Crystal & Space group & System & Method & Remark & Energy relative to its best terrace site [eV] \\
\hline
copper (Cu) & Fm$\bar{3}$m & adsorbed N* on the (111) facet, unreconstructed, with the A step (close-packed, with a square microfacet), on the vicinal (557) surface with terraces 12.4 Å wide, one N per 7.6 Å of step, with N in the terrace's middle, in an hcp hollow, bonded to 3 Cu of the terrace & RPBE on rescaled PBEsol geometries & not checked against measurements & 0.09 \\
ruthenium (Ru) & P6$_{3}$/mmc & adsorbed H* on the (0001) facet, unreconstructed, with the B step (close-packed, with a triangular microfacet), on the vicinal (01-19) surface with terraces 10.5 Å wide on average, between A and B steps in turn, one H per 8.1 Å of step, with H at the step, in an fcc hollow, bonded to 2 Ru of the step's edge and 1 Ru of the terrace & RPBE on rescaled PBEsol geometries & not checked against measurements & -0.04 \\